First-principles data

[rev-vdW-DF2] PF3 overlayer on Rh(111), simulation cell of 1.01 nm² in the surface plane (remark: a forced packing, past saturation): work function (7.0 per nm²) = 5.69 eV, mean Bader charge per adsorbate (7.0 per nm²) = 0.07 e
[RPBE] body-centered cubic molybdenum, Zn_Mo center (remark: the same calculation in PBEsol missed its lab check): relaxation volume = -1.3 Å³, slope of the formation energy with tensile biaxial strain in the (110) plane = 22 meV/%, slope of the formation energy with tensile strain under uniaxial stress along [100] = 10 meV/%
[r2SCAN with HSE06 band edges] wurtzite indium(III) nitride in P6_3mc, #186, P_N center, using elemental reference phases for the atomic chemical potentials (remark: an unsure finite-size correction; not checked against measurements): formation energy with Fermi level in mid gap = 0.60 eV, most stable charge with Fermi level in mid gap = 0.00 e
[r2SCAN ΔSCF] low-density amorphous InGaZnO4 (5.53 g/cm³), O atom (neighbours Ga at 1.83 Å (which has 4 O), Ga at 1.89 Å (4 O), In at 2.20 Å (6 O)), quenched structure 5, no defects (remark: not checked against measurements; a learned potential made the glass): core-level O 1s binding-energy shift (relative to its element's mean in the defect-free film) = 0.09 eV
[ωB97M-V//ωB97X-D3(BJ)] gas-phase silylation reaction In(CH3)3 + SiH4 → In(SiH3)(CH3)2 + CH4: Eckart tunneling factor at the highest transition state (100 °C) = 7.3, Eckart tunneling factor at the highest transition state (200 °C) = 2.9, Eckart tunneling factor at the highest transition state (300 °C) = 2, Eckart tunneling factor at the highest transition state (400 °C) = 1.6
[HISS + transition-state theory with a kT/h prefactor] regular O site near the interface between amorphous InGaZn4O7 and amorphous Al2O3 on top of it, 2.2 Å into the amorphous InGaZn4O7 from interface 1, total charge +1, reaction: O-H → H on another O, sought towards the channel's middle (remark: one path at one site in one model; not checked against measurements): log10 of the zero-point-corrected reverse rate per second (at 125 °C) = 0.6, log10 of the zero-point-corrected reverse rate per second (at 400 °C) = 5.8
[RPBE//r2SCAN+rVV10] clean bixbyite-type Y2O3(111), etch step HCl(g) → Cl (on 3 Y) + H (on 1 O) (HCl splitting its H-Cl bond, starting over Y and O), periodic slab with a lateral area of 1.94 nm² (remark: not checked against measurements): reaction energy (from the separated reactants to the product) = -2.68 eV
[HSE06-D3(BJ)//r2SCAN+rVV10 with a ωB97M-V cluster correction] α-cristobalite SiO2(101) with 4.9 single silanols per nm², etch step (*O)2(*S)SiF + HF(g) + HF(g) → (*O)2SiF2 + *SH + HF(g) (HF breaking the Si-S back bond, with a second HF as the proton's relay; S in place of one of the site's O neighbours), 1.63 nm² cell (remark: r2SCAN+rVV10 missed its lab check on barriers): activation barrier (from the adsorbed state) = 1.58 eV, transition-state energy (relative to the separated reactants) = 0.49 eV, reverse barrier (from the adsorbed products) = 0.82 eV
[a collision-limit estimate on ωB97M(2)//PBE0-D3(BJ) with Lindemann falloff] the gas-phase reaction tmeda → 2 CH3N(CH2)CH3, tmeda: tetramethylethylenediamine (remark: not checked against measurements): log10 of an upper bound on the rate constant in s⁻¹ (300 °C, in 100 Pa of N2) = -6.6
[r2SCAN+rVV10] T-phase (P4mm) BaTiO3 (001) layer between two grounded Au (001) contacts, 17 cation planes thick, ending in BaO, fcc Au strained to fit the film, abrupt single-domain model, planes counted from the interface that the polarization points away from (remark: not checked against measurements): density of states at the Fermi level in cation plane 7 = 1.5e-06 per eV per cation, density of states at the Fermi level in cation plane 8 = 1.2e-05 per eV per cation, density of states at the Fermi level in cation plane 9 = 1.1e-07 per eV per cation, density of states at the Fermi level in cation plane 10 = 3e-06 per eV per cation, density of states at the Fermi level in cation plane 11 = 7e-08 per eV per cation, density of states at the Fermi level in cation plane 12 = 2e-05 per eV per cation
[RPBE//rev-vdW-DF2] reaction Ru(acac)2(CO)2* → Ru(acac)(CO)2* + acac* on Ru(0001) precovered with 1.3 acac per nm², 1.59 nm² cell, acac: acetylacetonate (remark: the barrier may be too high, as the path starts above the reactants' lowest state; the saddle is mainly another motion than the bond's breaking; the reactant is unbound in this method, so this means little): activation barrier from the adsorbed reactant = 0.68 eV
[r2SCAN+rVV10//rev-vdW-DF2] breakdown of CH3N(CH3)NH already adsorbed on N/Ti-terminated TiN(100) into N(CH3)2* and NH* (remark: the same calculation in rev-vdW-DF2 missed its lab check): activation barrier from the adsorbed reactant = 0.93 eV
[r2SCAN+rVV10] amorphous HfO2 with 6.7 OH per nm², band of the bend of OH bonded to two Hf (the highest in wavenumber of 5 such; one mode per cell), 1.2 nm² cell (remark: not checked against measurements; one small patch, and a learned potential made the glass): infrared intensity (per cell, field normal to the surface) = 3.2 km/mol
[r2SCAN meta-GGA] Ti at the coincidence interface of Ru(0001) with TiN(001), one solute atom per 1.01 nm², matched at 16:11 surface cells, rotated by 4.3°, TiN strained by 3.1% and -0.2% (remark: not checked against measurements; an idealized interface, with no sites tried inside the TiN): segregation energy from a substitutional site in bulk Ru (negative if bound) (most stable site) = -0.72 eV
[r2SCAN meta-GGA] 3.5 C atoms per nm² between two MnP-type NiSi(010) crystals, stacking from bottom to top, close-packed rows parallel (remark: an idealized interface): mean Bader charge of the interlayer's C atoms = -1.68 e, shortest C-Si distance = 1.89 Å, shortest C-Ni distance = 2.11 Å
[r2SCAN meta-GGA] a Si dangling bond (backed by two Ge and one Si) with added OH near the interface of HfO2/SiO2 on Si0.75Ge0.25(001) strained to Si, 0.6 Å into the Si0.75Ge0.25 from interface 4, the lower (001) face of Si0.75Ge0.25 against SiO2 (remark: one site in one model; the site was built around H, so may be tight; a lower structure may be missing; not checked against measurements): passivation reaction energy (negative if exothermic) exchanging atoms with O2 molecules and H2 molecules (Fermi level at mid-gap of Si0.75Ge0.25) = -3.87 eV, passivation reaction energy (negative if exothermic) from H2O, releasing 1/2 H2 (Fermi level at mid-gap of Si0.75Ge0.25) = -1.39 eV